[PBE] TaWC2 (space group P-6m2), neutral W vacancy, 32-atom cell (remark: doubtful): density of states within about 0.4 eV of the Fermi energy = 0.356 states/eV per atom
[PBE] Mo3TaN4, thin film exposing the (10-10) face, ~7 Å thick, outermost N replaced by C: calculated band gap = 0.00 eV
[LDA] r-BN (space group R3m), sheet, 4 layers: electron effective mass = 0.49 m_e
[PBEsol] face-centered cubic lanthanum(001) slab, d_slab = 15.4 Å (remark: doubtful): density of states within about 0.2 eV of the Fermi energy = 1.553 states/eV per atom